Calculated properties

DD-r²SCAN gives the complex formed by a Cl substitutional on C and a F interstitial defect in 4H-SiC (at a cubic (k) C lattice site, total spin moment 0 μB in the +2 charge state and 1 μB in the +1 charge state) a mass-weighted displacement ΔQ between the charge states (+2/+1) of 1.63 amu^½ Å and a largest displacement of an atom between the charge states (+2/+1) of 0.25 Å.
r²SCAN ΔSCF on HSE06 geometries predicts that an O atom (bonded to 1 In at 2.14 Å and 3 Hf at 2.21 to 2.40 Å; 1.5 Å into the amorphous HfO2 from the interface) in a stack of amorphous HfO2/amorphous InGaZnO4 heterostructure (remark: atoms' shifts narrowly missed their lab check; one small model of the interface) has a core-level O 1s binding-energy shift (relative to the mean line inside the amorphous HfO2) of 0.66 eV.
a mean-field microkinetic model on RPBE//rev-vdW-DF2 (worse than guessing on published processes) gives thermal atomic layer deposition of HfSi on the silicon-terminated HfSi(210) surface (lattice parameters b < c < a) using HfBr4 followed by SiH3Cl (doses: 10 Pa for 2 s then 100 Pa for 10 s, with 5 s purges) (remark: this model missed its lab check; no growth of HfSi; that may be false, as this functional puts deposition too far uphill) a net Hf growth per cycle (400 °C) of 0.00 atoms/nm² and a net Si growth per cycle (400 °C) of 0.00 atoms/nm².
BEEF-vdW on rev-vdW-DF2 geometries gives an ordered monolayer of the carboxylic acid C12H25NO2 (R-COOH → RCOO* + ½ H2, R = 11-aminoundecyl) on W(110) (clean surface) (1-molecule cell, 4.72 molecules/nm²) (remark: this kind of calculation missed its lab check; such changes were mostly too negative; a carboxylate has bent over, and binds through its carbon too) a change in work function on coating of -1.82 eV.
DD-RSH-CAM predicts that a Br substitutional on As in ordered In0.25Al0.75As (space group P-43m, cubic) (alloy with an ordered atomic arrangement) has a distance from the Br atom to its nearest neighbour, Al (charge 0) of 2.47 Å and a displacement of the Br atom from the lattice site (charge 0) of 0.99 Å.
r²SCAN molecular dynamics predicts that one impact of a neutral 25 eV Ne atom on fluorinated m-HfO2(-111) slab with F coverage of 18.3 nm⁻² (target at 0 K, bombarded at normal incidence, line of incidence 1.14 Å from F (1.0 Å above the surface) and 1.30 Å from Hf (0.5 Å deep), depth zero at the highest host atom, negative on the vacuum side) (remark: one trajectory, not a mean) has a distance from the projectile to its nearest atom (at 0.8 fs) of 2.79 Å, a distance from the projectile to its nearest atom (at 5 fs) of 2.21 Å, a distance from the projectile to its nearest atom (at 9.3 fs) of 1.71 Å, a distance from the projectile to its nearest atom (at 13.9 fs) of 1.48 Å, a distance from the projectile to its nearest atom (at 19.1 fs) of 1.87 Å and a distance from the projectile to its nearest atom (at 24.7 fs) of 1.67 Å.
RPBE on r²SCAN geometries predicts that Li impurity in Nb2N (space group P-31m, trigonal) (rich limits from the elemental reference phases or the onset of spontaneous vacancy formation, neglecting secondary compound phases) (remark: the same calculation in r2SCAN missed its lab check) has an equilibrium activation energy of diffusion by Nb vacancies, from its most stable site (Nb-rich) of 5.37 eV and an equilibrium activation energy of diffusion by Nb vacancies, from its most stable site (N-rich) of 4.15 eV.
HSE06 hybrid DFT gives an Al substitutional on Ge in quartz-type GeO2 (charge 0, spin 1/2, about C1 symmetry, nucleus: O with 1 Al at 1.72 Å and 1 Ge at 1.72 Å, 2.68 Å from the atom with the most spin) (remark: HSE06, which gave the structure, may spread the hole too far) an isotropic ¹⁷O hyperfine coupling a of -15.4 MHz, an axial ¹⁷O hyperfine coupling b (A∥ = a + 2b) of -20.8 MHz, a quadrupole coupling eQVzz/h of ¹⁷O of -5.48 MHz, a field-gradient asymmetry η of 0.34, a net spin on the atom (in its Voronoi cell) of 0.123 electrons and a net s spin on the atom (in its PAW sphere) of 0.003 electrons.